Calculated properties

When the reaction cyclo[CH2CH2CH2CHCH]* → cyclo[CH2CH2CHCHCH]* + H* on Si-terminated hexagonal MoSi2(10-11) is calculated with r2SCAN+rVV10//rev-vdW-DF2 (remark: the same calculation in rev-vdW-DF2 missed its lab check; a much lower path may exist), the activation barrier from the adsorbed reactant is 1.66 eV and the energy of the transition state relative to the gas-phase reactant is -0.01 eV.
We ran HSE06 ΔSCF on r2SCAN+rVV10 geometries on a C atom (in C6O6W; bonded to O and W, and to N of the surface) of reacted W(CO)6 (turned into C6H2NO6W (with NH2 from the slab, on Si)) on Si₃N₄(0001) (β phase, NH₂: 6.0 nm⁻², NH: 6.0 nm⁻²) (at a coverage of 0.67/nm²) (remark: its lab check passed, but had no case like this; other products may be lower; less sure, as electrons probably drifted into a level that the hole pulls down) and found that its core-level C 1s binding energy (from the vacuum level of the adsorbate-free surface, calibrated to one measured line) is 291.16 eV.
When an interstitial N atom (Nᵢ) in HfZrO₄ (HZO) in Pc, no. 7 (polar o-phase, (001) planes stacked Hf/Zr/Hf/Zr, q = +3) is calculated with r2SCAN, the Bader charge of O (one atom 3.9 Å from the defect's centre) is -1.33 e.
When the reaction CNH* → NH* + C* on Si-terminated IrSi(011) (axes b < a < c) is calculated with r2SCAN+rVV10//rev-vdW-DF2 (remark: not checked against measurements), the reaction energy (each species adsorbed separately) is 1.49 eV.
When the (21-31) twin boundary in WC-type WC is calculated with r2SCAN + Landauer transport (remark: this method missed its lab check on pure metals' clean boundaries), the specific resistance is 11.6 fΩ m², the mean electron reflection probability is 75.9 % and the Landauer conductance per area is 0.06564 ×10¹⁵ S/m².
We ran ωB97X-D3(BJ) on gaseous Fe(NO) (name: nitrosyliron) (remark: a ground state's spin is unsure) and found that its zero-point energy is 0.164 eV.
We ran optB88-vdW//rev-vdW-DF2 on CH3CH2CH2CH adsorbed on Al/Ni-terminated NiAl(110) (remark: the same calculation in rev-vdW-DF2 missed its lab check) and found that its formation energy (against CH4(g) and H2(g)) is 3.23 eV.
When an O atom (bonded to 2 Ga and 1 Zn at 1.82 to 2.07 Å) in amorphous InGaZnO4 of low density (5.24 g/cm³) (defect-free, quenched sample 4) is calculated with r2SCAN with semicore states (remark: such values missed their lab check; a learned potential made the glass), the quadrupole coupling C_Q of ¹⁷O is 3.55 MHz.
When near-interfacial V_O in an amorphous HfO₂/InGaZn₄O₇ bilayer, both layers amorphous (2.7 Å into the amorphous InGaZn4O7 from interface 1, total charge +2, reaction: H in the O vacancy + H on a nearby anion → the vacancy + H2) is calculated with HISS (remark: one path at one site in one model; not checked against measurements), the forward barrier is 0.77 eV, the reverse barrier is 0.26 eV and the reaction energy (final less initial state) is 0.51 eV.
When the reaction O-H* + Hf(NEtMe)4 → O-Hf(NEtMe)3* + HNEtMe (Hf(NEtMe)4 = tetrakis(ethylmethylamido)hafnium) at a full inhibitor layer of aniline (bound by aniline + OH* → C6H6N* + H2O; 4.2 per nm²), less one molecule per cell, on a-HfO₂ (6.7 OH/nm²) (at a gas pressure of 10 Pa, in a 1.19 nm² simulation cell) is calculated with transition-state theory on r2SCAN+rVV10 (remark: not checked against measurements; a surface atom is drawn up, over an unknown barrier; an unconfirmed saddle; crowded by its periodic images; one patch of a glass that a learned potential made; with estimated vibrations), the log10 of the net rate per site in s⁻¹, ignoring competing reactions (150 °C) is -10.8, the log10 of the net rate per site in s⁻¹, ignoring competing reactions (250 °C) is -9.5 and the log10 of the net rate per site in s⁻¹, ignoring competing reactions (350 °C) is -8.6.
We ran transition-state theory on HSE06-D3(BJ)//r2SCAN+rVV10 on the reaction O-H* + HfCp(OMe)3 → O-Hf(C5H5)(OMe)2* + MeOH (HfCp(OMe)3 = (cyclopentadienyl)trimethoxohafnium) on methylated a-SiO₂ representing SiOCH, with surface densities of 2.8 nm⁻² for Si-CH₃ and 1.4 nm⁻² for OH (at a gas pressure of 10 Pa, in a 1.45 nm² simulation cell) (remark: r2SCAN+rVV10 missed its lab check on sticking probabilities; one patch of a glass that a learned potential made; the slab may have a lower form) and found that its log10 of the net rate per site in s⁻¹, ignoring competing reactions (150 °C) is 4.1, its log10 of the net rate per site in s⁻¹, ignoring competing reactions (250 °C) is 3.4, its log10 of the net rate per site in s⁻¹, ignoring competing reactions (350 °C) is 2.2 and its log10 of the net rate per site in s⁻¹, ignoring competing reactions (450 °C) is 1.3.
We ran r2SCAN+rVV10 on Pca2_1 ZrO₂:(Y,Ge) with 6.25% Y and 3.12% Ge on the cation sublattice and 1.56% charge-compensating V_O on the O sublattice (fully relaxed, single Zr₂₉Y₂GeO₆₃ SQS) and found that its effective coordination number of O is 3.2 and its mean bond length of O is 2.125 Å.
When the gas-phase dissociative ionization e⁻ + Si(iPr)3 → Si(iPr)2⁺ + iPr + 2 e⁻ is calculated with B2GP-PLYP-D3(BJ)//ωB97X-D3(BJ) (remark: not checked against measurements), the thermochemical threshold energy at 0 K is 9.60 eV.
When wurtzite-type AlN ((0001) thin film under 0% biaxial strain) is calculated with r2SCAN+rVV10, the density is 3.282 g/cm³, the effective polar phonon frequency (perpendicular to c) is 680 cm-1 and the effective polar phonon frequency (along c) is 624 cm-1.
We ran r2SCAN + a Boltzmann size-effect model on L12 TaRh₃ in Pm3̄m, no. 221 ((111)-oriented single crystal, current direction [101̄], completely diffuse boundary scattering at the surfaces) (remark: not checked against measurements; its bulk resistivity comes from a calculation that missed its lab check) and found that its thin-film resistivity at 295 K (5 nm thick) is 18.3 μΩ cm, its thin-film resistivity at 295 K (10 nm thick) is 13.6 μΩ cm and its thin-film resistivity at 295 K (20 nm thick) is 11.0 μΩ cm.
When NF3 adsorbed on TiN(111), with a full layer of NH in the places of the next N (coverage 1.08 per nm², intact) is calculated with r2SCAN+rVV10 (remark: not checked against measurements; an idealized termination; at best metastable, as a reacted form is lower in r2SCAN+rVV10), the adsorption energy (negative if bound) is -0.20 eV.
We ran r2SCAN ΔSCF on r2SCAN+rVV10 geometries on a surface Ru atom (bonded to 6 Al and 4 Ru, and to N of the adsorbate; 0.2 Å above the adsorbate-free surface's top heavy atom; one of 2 alike) beside intact adsorbed SiMe2(NMe2)2 on clean RuAl(110) (at a coverage of 1.00/nm²) (remark: its lab check passed, but had no case like this) and found that its core-level Ru 3d5/2 binding-energy shift (relative to the substrate's own line) is 0.16 eV, its initial-state part of the Ru 3d5/2 shift (relative to the substrate's own line) is 0.28 eV and its final-state (screening) part of the Ru 3d5/2 shift (relative to the substrate's own line) is -0.12 eV.
We ran PBE0-D3(BJ)//ωB97X-D3(BJ) on the gas-phase dissociative ionization e⁻ + InMe(NiPr2) → In(NiPr2) + CH3⁺ + 2 e⁻ (remark: not checked against measurements) and found that its thermochemical threshold energy at 0 K is 10.73 eV.
When the gas-phase reaction WF6 + HOSiH2OSiH2OH → W(OSiH2OSiH2OH)F5 + HF (second reactant: a molecular model of a pair of neighbouring silanols; surface modeled: silica) is calculated with transition-state theory with Eckart tunneling on r2SCAN-D4//ωB97X-D3(BJ) (remark: not checked against measurements; a proton relay through the neighboring OH wasn't searched, and can be far lower), the log10 of the rate constant in cm³ molecule⁻¹ s⁻¹ (100 °C, high-pressure limit) is -21.6, the log10 of the rate constant in cm³ molecule⁻¹ s⁻¹ (200 °C, high-pressure limit) is -20.3, the log10 of the rate constant in cm³ molecule⁻¹ s⁻¹ (300 °C, high-pressure limit) is -19.5 and the log10 of the rate constant in cm³ molecule⁻¹ s⁻¹ (400 °C, high-pressure limit) is -18.9.
We ran r2SCAN+rVV10 on an isolated Mo adatom on a pseudomorphic Ti monolayer on Ta(110) (remark: this method missed its lab check on metal adatoms; the program warned about an electronic state; the added element's arrangement is assumed) and found that its adsorption energy from the free atom (negative if bound) is -3.933 eV.
When gaseous MoCpH (name: (cyclopentadienyl)hydridomolybdenum) is calculated with B2GP-PLYP-D3(BJ)//ωB97X-D3(BJ) (remark: the singlet is spin-contaminated, so the true gap is probably about twice this; a ground state's spin is unsure), the electronic energy of the singlet relative to the triplet is 0.25 eV.
We ran rev-vdW-DF2 on TiF₄* + H* → TiF₃* + HF* on Si-terminated C54-TiSi₂(111) (remark: this method puts whole depositions too far uphill) and found that its reaction energy (each species adsorbed separately) is 1.01 eV.
When hcp magnesium is calculated with r2SCAN+SOC (remark: not checked against measurements), the product ρλ of resistivity and mean free path (constant mean free path, along a) is 10.9 ×10⁻¹⁶ Ω m², the product ρλ of resistivity and mean free path (constant mean free path, along c) is 9.71 ×10⁻¹⁶ Ω m² and the product ρλ of resistivity and mean free path (constant mean free path, averaged over directions) is 10.5 ×10⁻¹⁶ Ω m².
When Pca2_1 HfO₂:(La,Ti) with 12.5% La and 6.25% Ti on the cation sublattice and 3.12% charge-compensating V_O on the O sublattice (zero stress, single Hf₂₆La₄Ti₂O₆₂ SQS, single domain, axis 1 ∥ long axis, axis 3 ∥ P (fluorite reference)) is calculated with PBEsol (remark: not checked against measurements; the polar phase is strongly distorted; uncertain, as one strain is very soft), the piezoelectric constant d31 is -4.4 pm/V, the piezoelectric constant d32 is 1.6 pm/V, the piezoelectric constant d15 is -16.7 pm/V and the piezoelectric constant d24 is 2.8 pm/V.
When a recoiling Si atom in SiC in P63mc (4H polytype, on one of the polytype's inequivalent sites, bonded to 4 C, 192-atom cell at 0 K, kicked along [0 1 -1 0.21], 68° from pointing at a bonded neighbour, on a line that passes 1.7 Å from the Si atom 2.6 Å ahead, one trajectory after a recoil of 24.8 eV) is calculated with r2SCAN (remark: not checked against measurements), the energy stored in the relaxed damage is 14.27 eV.
When the Mg_Rh substitutional defect 3.3 Å beneath the Si-terminated MnP-type RhSi(011) surface (indices refer to a cell with b < a < c) is calculated with RPBE on rescaled rev-vdW-DF2 geometries (remark: the same calculation in rev-vdW-DF2 missed its lab check on pure metals), the substitution energy (Mg taken from solid Mg, Rh returned to solid Rh) is 1.73 eV.
We ran unimolecular rate theory on ωB97M-V//PBE0-D3(BJ) on gaseous NbCl4 (10 Pa in N₂ carrier gas at 100 Pa) (remark: this method missed its lab check on main-group rates) and found that its log10 of an upper bound on the total one-step unimolecular decomposition rate in s⁻¹ (100 °C) is -38.2, its log10 of an upper bound on the total one-step unimolecular decomposition rate in s⁻¹ (200 °C) is -26.7, its log10 of an upper bound on the total one-step unimolecular decomposition rate in s⁻¹ (300 °C) is -19.4 and its log10 of an upper bound on the total one-step unimolecular decomposition rate in s⁻¹ (400 °C) is -14.4.
When the prismatic SF lying in the (112̄0) plane of Ge (germanium) in P6₃/mmc, no. 194 (1/2[11̄01] shift, periodic faults 30 Å apart) is calculated with r2SCAN (remark: not checked against measurements), the calculated band gap narrowing is 0.032 eV, the valence band edge relative to the perfect crystal's is 0.024 eV and the conduction band edge relative to the perfect crystal's is -0.008 eV.
When Si in Fd-3m (in hydrostatic tension) is calculated with r2SCAN, the strain energy (at 12% mean linear strain) is 539.5 meV/atom, the strain energy (at 14% mean linear strain) is 688.6 meV/atom, the strain energy (at 16% mean linear strain) is 843.9 meV/atom and the strain energy (at 18% mean linear strain) is 1002.8 meV/atom.
When the γ-line for a rigid shift of 1/3[1̄21̄0] on the (101̄0) plane of GaN (gallium nitride) in P6₃mc, no. 186 (interplanar spacing 1.84 Å at the slip plane, free-electron concentration 10×10²⁰ cm⁻³) is calculated with r2SCAN (remark: not checked against measurements), the unstable stacking fault energy (relaxed only along the normal) is 2460 mJ/m², the fraction of the slip at the energy's maximum (relaxed only along the normal) is 0.5 and the greatest restoring stress (relaxed only along the normal) is 25.32 GPa.
We ran PBE0-D3(BJ)/SMD//B3LYP-D4 with 12 explicit outer waters on the reaction [Mn(H₂O)₆]²⁺ ⇌ [Mn(OH)(H₂O)₅]⁺ + H⁺ in aqueous solution (remark: the same calculation in ωB97M-V/SMD missed its lab check; the method's mean absolute error on like measurements is 2.2 log units) and found that its pKa at 25 °C is 6.3.
We ran HSE06 on r2SCAN geometries on a Ga atom (bonded to 5 O; 3.31 Å from the defect) at interstitial H (charge +1; as a hydroxyl; nearest metals Ga at 2.5 Å, Ga at 2.6 Å, Ga at 2.6 Å, Ga at 3.2 Å and Ga at 3.3 Å) in amorphous Ga2O3 (remark: such values missed their lab check; a learned potential made the glass) and found that its quadrupole coupling C_Q of ⁷¹Ga is -8.9 MHz.